| Formula | Symmetry | Functional | ΔE_f [eV atom⁻¹] |
|---|---|---|---|
| TaCoNiAl | F-43m | SevenNet-l3i5 (machine-learned potential) | -0.48 |
| CrK3H6 | Fm-3m, #225 | DFT (r2SCAN) | -0.30 |